compound & space group & functional & permittivity at 633 nm (ε1) & permittivity at 633 nm (ε2) \\
\hline
CaGeRh2Si & I4mm, no. 107 & r²SCAN & 0.32 & 17 \\
Ir3Si2Sr & P6/mmm, no. 191 & r²SCAN & -5.4 & 11 \\